rSCAN run on TaNbS5 in P2/m (remark: doubtful: it includes the strain energy of another functional's geometry) finished: enthalpy of formation = -0.73 eV atom⁻¹